{"formula": "KCoMnAs2", "sg": "I-4m2, tetragonal", "xc": "DFT-PBEsol", "formation energy per atom [eV per atom]": -0.37}
{"formula": "Ge5Se4Te", "sg": "C2/m, monoclinic", "xc": "DFT (r2SCAN)", "formation energy per atom [eV per atom]": -0.10}